Simulation summary

Zn₄B₂O₇ (C2, no. 5)
functional: DFT-r2SCAN
hole effective mass at 21 degrees from the direction perpendicular to the ab plane: 4.9 m_e
effective hole mass parallel to b: 10 m_e
hole mass 4° off [101̄]: 14 m_e

PbFCl-type EuOCl (P4/nmm), 151Eu Mössbauer spectrum
functional: DFT-r2SCAN
Eu isomer shift δ (vs. EuF₃): 0.6 mm/s

Pb4CmF11 (R3m)
functional: DFT-r2SCAN
absolute local spin moment on curium including SOC: 6.33 μ_B
total m_s (with SOC): 6.84 μB per formula unit

Ga₆Ni₆La (Immm, no. 71)
functional: DFT-r2SCAN
volume-normalised absorption cross-section of a small spherical particle in water over 400–700 nm: 17 μm²/μm³
volume-normalised absorption cross-section of a small spherical particle in water over 700–1350 nm: 4.4 μm²/μm³